DFT results

HSE06 gives NbCa3O6 [P21] a computed minimum direct band gap of 2.26 eV.
r²SCAN predicts that CaCu5-type Co5Y has a magnetization μ_0M (r2SCAN) of 1.11 T, a μ0H_a (r2SCAN, self-consistent) of 15.3 T, a theoretical limit of the maximum energy product (self-consistent r2SCAN) of 247 kJ/m³ and a self-consistent r2SCAN magnetic hardness parameter of 2.62.
r2SCAN+U+rVV10 gives Mo2SnO6 [Cmmm] a ΔE_f of -2.03 eV atom⁻¹.
r2SCAN+rVV10 predicts that MoNi2S5 [P3m1] has a theoretical density of 4.79 g/cm^3, an energy above the convex hull of competing phases of 88 meV/atom, a cohesive energy (E_coh) of 4.49 eV atom⁻¹ and a total density of states (TDOS) at E_F of 0.32 per eV per atom.
r2SCAN+rVV10 gives CoLa2Sb3 [P63/mmc] a ΔE_f of -0.72 eV atom⁻¹.
r²SCAN predicts that CuCa2LiSeS2 [R3m] has a shear modulus of 40 GPa and a Young's modulus of elasticity of 99 GPa.
r2SCAN+rVV10 gives Nb2TaMnS6 [P63/mcm] an atomic volume of 18.1 A^3/atom.
r2SCAN+U gives WMnSrO6 [Pna21] a maximum on-site magnetic moment of 2.54 μB, a magnetization of 0.00 T and an energy advantage of parallel spin alignment over the best alternative arrangement of -13 meV per magnetic atom.
optB86b-vdW predicts that Cu2GeSb2S6 [Cm] has a ΔE_f of -0.27 eV atom⁻¹.
r²SCAN predicts that La2CaPo4 [P2/m] has an atomic volume of 40.9 A^3/atom.
r²SCAN predicts that Be8MgP6 [P21/m] has a bulk elastic modulus of 91 GPa.
r²SCAN predicts that Sn3Co2Fe [Cmmm] has an atomic volume of 17.5 A^3/atom.
r2SCAN+rVV10 gives Ga2GeTe4 [P212121] a total magnetic moment per atom of 0.00 μ_B/atom.
r2SCAN+U gives Mg3Fe2PdO10B2 [Pbam] a theoretical density of 4.43 g/cm^3 and an energy above the convex hull of competing phases of 71 meV/atom.
r2SCAN+rVV10 gives MoP [P-6m2] a theoretical density of 7.35 g/cm^3, a cohesive energy (E_coh) of 5.50 eV atom⁻¹ and a total density of states (TDOS) at E_F of 0.364 per eV per atom. Measurements on it find a density of 7.34 g/cm³ (hexagonal, 298 K).
r²SCAN gives VTi2N3 [Immm] a shear modulus of 187 GPa and a Young's modulus of elasticity of 459 GPa.
derived from DFT (r2SCAN) predicts that Li2Hg2O4 [P-1] has a band gap of the r2SCAN starting point for G0W0 of 0.96 eV.
r²SCAN gives CaTh2Sc [R-3m] a total magnetic moment per atom of 0.00 μ_B/atom.
r2SCAN+U+rVV10 predicts that TiNi2BiO6 [R3] has a ΔE_f of -1.80 eV atom⁻¹.
r²SCAN predicts that the (101) face of paramontroseite VO2 [Pnma] has an E_vac − E_F of 6.04 eV. In experiments on VO2 (P21/c), the work function is 4.81 eV.
r²SCAN gives Pd4TiSc3Sb4 [P-43m] a bulk elastic modulus of 107 GPa.
r²SCAN gives Au2ScRuO6 [Pmma] a ΔE_f of -1.31 eV atom⁻¹.
r2SCAN+rVV10 gives the (0001) face of SnKAs [P63mc] (same orientation, cut at a different position) (remark: may be polar) a surface energy γ of 0.75 J/m².
r²SCAN gives the (10-10) face of Be2SiC2 [P63mc] a surface energy γ of 2.32 J/m².